DFT results

surface of dried amorphous SiO2, with exposed Si atoms under strain and 1.4 free OH per square nanometre, C atom (bonded to 3 H and N; one of 4 alike) of intact adsorbed SiMe2(NMe2)2, adsorbed at a surface density of 0.69 × 10¹⁴ per cm²
functional: r2SCAN ΔSCF on r2SCAN+rVV10 geometries
remark: its lab check passed, but had no case like this; one small patch, and a learned potential made the glass; the surface is metastable, as it has a lower form
core-level C 1s binding energy (from the vacuum level of the adsorbate-free surface, calibrated to one measured line): 291.86 eV